Calculated properties

With r²SCAN, we obtain for Sc3Sb2S (space group P-3m1) a cell volume per atom of 22.7 Å3/atom.
With r²SCAN, we obtain for ScNbB4 (space group Pmmm) a cell volume per atom of 9.5 Å3/atom.
With r²SCAN, we obtain for Cu9P4 (space group Pm-3m) a cell volume per atom of 13.0 Å3/atom.
With r²SCAN+rVV10, we obtain for CaPd2P2 (space group I4/mmm) a cell volume per atom of 16.5 Å3/atom.